Calculated properties

Bi2Ti2O7 (C2/m, #12), substitutional chlorine impurity at the oxygen site, site 8j at 0.23 0.33 0.74 by r2SCAN with HSE06 band edges (remark: further charges may be stable) → unpaired-spin count for q = +1 0.00, unpaired-spin count for q = 0 1
Y3Cu3Sb4 (I-43d, #220), substitutional vanadium impurity at the copper site by r2SCAN with HSE06 band edges → unpaired-spin count for q = 0 4, unpaired-spin count for q = -1 5
Zr3O3N2 (Cmcm), S on N's site by r2SCAN with HSE06 band edges → unpaired-spin count for q = +1 0.00, unpaired-spin count for q = -1 2, unpaired-spin count for q = -3 0.00
Ga4As3P (P-43m, #215), interstitial arsenic by r2SCAN with HSE06 band edges → unpaired-spin count for q = +1 0.00, unpaired-spin count for q = 0 1, unpaired-spin count for q = -1 0.00